* low-density a-InGaZnO4 (ρ = 5.24 g/cm³), O atom (bonded to 1 In and 2 Zn; 3.99 Å from the defect) at interstitial H (charge +1; as a hydroxyl; nearest metals Ga at 2.4 Å, Zn at 2.7 Å, Zn at 2.9 Å, Zn at 2.9 Å and Ga at 3.1 Å): HSE06 on r2SCAN geometries (remark: such values missed their lab check; a learned potential made the glass; the sign means little, as η is near 1) C_Q(¹⁷O) 5.26 MHz
* B substituting for one Rh atom at a depth of 1.8 Å in Rh(100), B shifts off the site during geometry optimization: r2SCAN+rVV10 on rescaled rev-vdW-DF2 geometries (remark: the same calculation in rev-vdW-DF2 missed its lab check on pure metals) E_form(B_Rh) with respect to BH3(g) − 3/2 H2(g) and solid Rh -0.84 eV, energy of the impurity at this site relative to the same kind of site 3.7 Å deep (negative means more stable here) -1.07 eV
* elementary step CoCl2* + * → CoCl* + Cl* on CoSi2(111) with Si termination: rev-vdW-DF2 (remark: this method missed its lab check) Ea from the adsorbed reactant 0.24 eV, apparent activation barrier, referenced to the gas-phase reactant -3.31 eV
* Mg-substituted m-phase ZrO2 (P21/c) with a Mg cation fraction of 3.12% and a compensating O-vacancy fraction of 1.56%, epitaxially strained to the (001) plane of the polar phase at -1% biaxial strain, in its own lowest-energy orientation, single Zr31MgO63 SQS: r2SCAN+rVV10 (remark: not checked against measurements) energy relative to the polar o-phase (Pca2_1) film -24.8 meV per formula unit
* Si0.5Ge0.5(100), with OH on each dimer's Si and H on its Ge, on alternate sides of the row, band of the Ge-H stretch of GeH bonded to two Ge and Si (mixed with the Ge-H stretch of GeH bonded to Ge and two Si; one mode per cell), 1.2 nm² supercell: r2SCAN+rVV10 (remark: one random arrangement of the alloy) average length of the stretching bonds 1.543 Å, longitudinal interatomic force constant (Cartesian IFC) of the bond 14.8 eV/Å², portion of the band attributable to the stated motion 55 %
* diamond cubic Si (space group Fd-3m), substitutional Ir dopant (IrSi), charge 0, spin 1/2, about C3v symmetry, nucleus: Si with 4 Si at 2.35 to 2.36 Å, 7.62 Å from the atom with the most spin, mean of 3 alike: hybrid DFT (HSE06) (remark: rough, as it's sensitive to the k-mesh; the isotropic part lacks core polarization) ²⁹Si Fermi contact term -5.04 MHz, anisotropic ²⁹Si hyperfine constant b (A∥ = a + 2b) -1.08 MHz
* Y6Pt13Al4 (space group Im-3m), r2SCAN structure: r2SCAN+SOC Fermi velocity averaged over the Fermi surface 4.04 ×10⁵ m/s
* reaction Al(CH3CH(CH2)CH3)3(g) + Ru(EtCp)2(g) → RuAl(s) + 2 cyclo[C(CHCH3)CHCHCHCH](g) + 3/2 CH3CH(CH3)CH3(g) + 3/2 CH3C(CH2)CH3(g) + H2(g): optB88-vdW//rev-vdW-DF2 (remark: this method missed its lab check, putting depositions too far uphill) electronic contribution to the reaction energy 1.20 eV, Gibbs reaction energy at 200 °C, all gases at 1 bar each -2.23 eV, Gibbs reaction energy at 300 °C, all gases at 1 bar each -2.86 eV, Gibbs reaction energy at 400 °C, all gases at 1 bar each -3.49 eV